Calculated properties

crystal & system & theory & thermochemical onset at 0 K [eV] \\
\hline
dissociative ionization of gaseous C$_{2}$F$_{5}$Br into C$_{2}$F$_{5}$ + Br⁺ + 2 e⁻ by electron impact & parent molecule: bromopentafluoroethane & CCSD(T)//ωB97X-D3(BJ) & 14.59 \\